Computed values

formula  theory  remark  common logarithm of the rate constant of the forward reaction in s⁻¹ per site, at 200 °C and unit coverages  common logarithm of the rate constant of the forward reaction in s⁻¹ per site, at 300 °C and unit coverages  common logarithm of the rate constant of the forward reaction in s⁻¹ per site, at 400 °C and unit coverages  log10 of the backward rate constant in site⁻¹ s⁻¹ at 300 °C and unit coverages
the reaction MoO(OH)Br2* + H* → MoOBr2* + H2O* on Si-terminated tetragonal MoSi2(112)  harmonic transition-state theory on rev-vdW-DF2  this method missed its lab check on barriers; the surface itself rearranges; only an estimate, as no saddle converged; further bonds break past the saddle  4.3  5.9  7.1  11.8